Formula & Case & Theory & Remark & Result \\
\hline
a-InGaZnO$_4$ obtained at a quenching rate of 270 K ps⁻¹ & O atom (bonded to 1 In, 1 Ga and 2 Zn at 1.86 to 2.29 Å), defect-free, quenched sample 6 & r2SCAN & such values missed their lab check; a learned potential made the glass & ¹⁷O quadrupole coupling constant (C_Q) -3.21 MHz; electric field gradient asymmetry parameter 0.13 \\
gas-phase reaction Nb(CF3)Cl4 → NbCl4 + CF3 & - & a collision-limit estimate on CCSD(T)//PBE0-D3(BJ) & not checked against measurements & upper bound on log10(k∞/s⁻¹) at 200 °C 3.3; upper bound on log10(k∞/s⁻¹) at 300 °C 6.0; upper bound on log10(k∞/s⁻¹) at 400 °C 7.9 \\
Te-substituted ZrO$_2$ with the tetragonal P42/nmc structure and an Te cation fraction of 3.12% & stress-free, one quasi-random Zr31TeO64 cell & LDA & the same calculation in r2SCAN+rVV10 missed its lab check & mean strain-clamped static permittivity, electronic plus ionic 49.0; lowest principal clamped static permittivity ε^S 27.1; intermediate principal low-frequency dielectric constant at constant strain, ionic plus electronic 53.4; maximum principal value of the clamped static dielectric tensor (constant strain) 66.6 \\
a-Ga$_2$O$_3$ & Ga atom (bonded to 4 O; 2.62 Å from the defect) at interstitial H (charge -1; as a hydroxyl; nearest metals Ga at 2.4 Å, Ga at 2.5 Å, Ga at 2.5 Å, Ga at 2.6 Å and Ga at 2.9 Å) & HSE06 on r2SCAN geometries & such values missed their lab check; a learned potential made the glass; metals trap two of the electrons, and in HSE06 such forms are almost never as stable as charge +1 & C_Q (e²qQ/h) of ⁷¹Ga 22.1 MHz \\
an isolated pair of neutral B and Ar atoms & lowest electronic state found, positive if the Ar end is positive & scalar-relativistic r2SCAN & - & dipole at 0.07 Å internuclear separation 2.77 D; dipole at 0.1 Å internuclear separation 2.78 D; dipole at 0.125 Å internuclear separation 2.76 D; dipole at 0.15 Å internuclear separation 2.69 D; dipole at 0.2 Å internuclear separation 2.55 D; dipole at 0.25 Å internuclear separation 2.40 D \\
bare monoclinic ZrO2(-111) & etch step *OH + *OH → *O + H2O(g) (H2O forming from OH and a neighbouring OH; once the site has reacted with 2 HBr), 1.33 nm² cell & RPBE//r2SCAN+rVV10 & not checked against measurements; a better way to the gas may need less & energy to desorb the gaseous product 1.03 eV \\
the reaction CNH* → CN* + H* on Mo(321) & - & optB88-vdW//rev-vdW-DF2 & the same calculation in rev-vdW-DF2 missed its lab check & forward barrier E$_a$,fwd, referenced to the adsorbed reactant 1.10 eV \\
Hf(NEtMe)4 adsorbed on bare C54-TiSi2(001) & coverage 0.64 per nm², intact & r2SCAN+rVV10 & the thin slab distorts; the surface is metastable, as it has a lower form & shortest bond length between an Hf atom of the adsorbate and an Si atom of the surface 2.88 Å; shortest bond length between an N atom of the adsorbate and an Ti atom of the surface 2.12 Å; maximum change in Hf–N bond length upon adsorption 0.312 Å; maximum change in C–N bond length upon adsorption 0.040 Å; maximum change in C–H bond length upon adsorption 0.011 Å \\
a free-standing (11-20) film of 14 cation layers cut from wurtzite (P63mc) ZnO & bare & LDA on r2SCAN+rVV10 geometries & not checked against measurements & specific surface energy (mean of both faces) 1.21 J m-2; formation energy E$_f$ with respect to bulk wurtzite (P63mc) 156.8 meV per cation; vacuum-level difference ΔE$_{vac}$ between the two sides (absolute value) 0.01 eV \\
α-Al$_2$O$_3$ & iridium in an interstitial position (Ir$_{\mathrm{i}}$), net spin 0 μB at charge -1 and 1 μB at charge -2 & r2SCAN & the same atoms are lower as another defect; from an extrapolated curve; such values missed their lab check & reorganization energy in charge state -2, from the optimized geometry of charge state -1 2.36 eV \\
bare monoclinic HfO2(001) & ordered monolayer of the phosphonic acid C10H6F17O3P (R-PO(OH)2 → RPO3H* + H*, R = 1H,1H,2H,2H-perfluorodecyl, H* on a surface anion), 1.9 molecules per nm², 1 per cell & rev-vdW-DF2 & this kind of calculation missed its lab check; such changes were mostly too negative; protons moved, so the layer isn't quite the equation's product; includes a rearrangement of the surface; the reference surface relaxed to a lower form & work function shift ΔΦ on coating (vacuum-level step, excluding band bending) -0.81 eV \\
gaseous TeCl(NHMe) & name: chloro(methylamido)tellurium & ωB97M-V//ωB97X-D3(BJ) & - & weight of Te-centered 5p orbitals in the relaxed anion's excess-electron orbital 68 %; weight of N-centered 2p orbitals in the relaxed anion's excess-electron orbital 16 %; weight of Cl-centered 3p orbitals in the relaxed anion's excess-electron orbital 12 %; excess-electron orbital RMS radius (optimised anion) 2.0 Å \\